First-principles data

| Compound | Symmetry | System | Theory | Result |
|---|---|---|---|---|
| Mg7PbSe6Te2 | Amm2, orthorhombic | -1.2% uniaxial strain along [001] | DFT-PBEsol | a-axis length 4.352 Å; b 17.55 Å; lattice constant c 12.22 Å; calculated density 3.935 g/cm^3; average distance from each atom to its closest neighbor 2.615 Å; minimum first-shell coordination distance d_min of Se 2.549 Å |
| HfO8Zr3 | P4/mmm, tetragonal | at 6 GPa | DFT-r2SCAN | a-axis length 3.567 Å; lattice constant c 10.09 Å; calculated density 7.505 g/cm^3; average distance from each atom to its closest neighbor 2.183 Å; minimum first-shell coordination distance d_min of Hf 2.179 Å; maximum first-shell Hf–neighbour separation r_max 2.179 Å |